When Mo2ReAlB2 [I-4m2] is calculated with r²SCAN, the mass density is 10.18 g/cc, the formation energy with respect to competing phases is 20 meV/atom, the E_coh per atom is 6.25 eV/atom and the N(E_F) is 0.41 per eV per atom.